Calculations on GeGa4Te7 [P-3m1] with PBE+D3 (remark: doubtful: it includes the strain energy of another functional's geometry) yield a ΔH_f of -0.19 eV per atom.

With MS2, we obtain for Ru2Pd2Si3Ge [Pm] (remark: doubtful: it includes the strain energy of another functional's geometry) a ΔH_f of -0.51 eV per atom.

With MACE-MPA-0 (machine-learned potential), we obtain for CoPdNi₂Ge₄ [Pm] a ΔH_f of -0.31 eV per atom.

With PBE, we obtain for SnGeSi₆ [Cm] (Cm order with 67% unlike pairs) a ΔH_f of 0.08 eV per atom.

With PBEsol, we obtain for SrCa₃O₄ [C2/m] a ΔH_f of -2.99 eV per atom.

With r2SCAN, we obtain for LiScF₄ [R3̄m] a ΔH_f of -3.80 eV per atom.

With PBEsol, we obtain for BaSrIn₄Bi₄ [P3̄m1] (remark: doubtful: it includes the strain energy of another functional's geometry) a ΔH_f of -0.35 eV per atom.

With r2SCAN, we obtain for Sc₄AlN₅ [R3̄m] (remark: doubtful: it includes the strain energy of another functional's geometry) a ΔH_f of -2.02 eV per atom.

Calculations on LiBiSn2O6 [P4/mmm] with PBE yield a ΔH_f of -1.34 eV per atom.

With RPBE+D3, we obtain for BeAu₄S₆ [R3̄m] (remark: doubtful: it includes the strain energy of another functional's geometry) a ΔH_f of -0.02 eV per atom.

Calculations on Sr₂TiZrO₆ [P4/mmm] with r2SCAN yield a ΔH_f of -3.53 eV per atom.

With PBE+D3(BJ), we obtain for In₂Ga₂S₃Se [Pm] (remark: doubtful: it includes the strain energy of another functional's geometry) a ΔH_f of -0.60 eV per atom.